First-principles data

At the r2SCAN on HSE06 geometries level, the (B(Mg)–F(O)) defect complex in periclase (MgO) (charge -1, spin 1/2, about Cs symmetry, nucleus: O with 5 Mg at 1.95 to 2.06 Å, 2.56 Å from the atom with the most spin, mean of 2 alike) shows a nuclear quadrupole coupling constant of ¹⁷O of 1.34 MHz and a Voronoi atomic spin population ρ of 0.025 electrons.
At the HSE06 ΔSCF on r2SCAN+rVV10 geometries level, a surface Hf atom (bonded to 6 O, and to Cl of the adsorbate; 1.2 Å below the adsorbate-free surface's top heavy atom) beside intact adsorbed TaCl5 on bare monoclinic HfO2(001) (coverage 0.95 per nm²) (remark: its lab check passed, but had no case like this; the surface is metastable, as it has a lower form; its calibration, in a metal, may not carry over; at best metastable, as a reacted form is lower; less sure for a transition metal in a compound) shows a Hf 4f7/2 BE (vs. E_vac of the adsorbate-free surface, one-point calibration to experiment) of 22.43 eV.